Computed values

Within HISS, a Sb-for-Ga substitution in beta-Ga2O3 (on the Ga site with 6 O neighbours at a mean 2.00 Å, net spin 1 μB at charge +1 and 0 μB at charge 0) (remark: one charge is never the lowest (negative U); such values missed their lab check) is found to have a vertical optical emission energy, conduction band to defect, charge +1 before capture of 0.09 eV and a vertical optical ionization energy, electron to the conduction band, initial charge state 0 of 2.83 eV.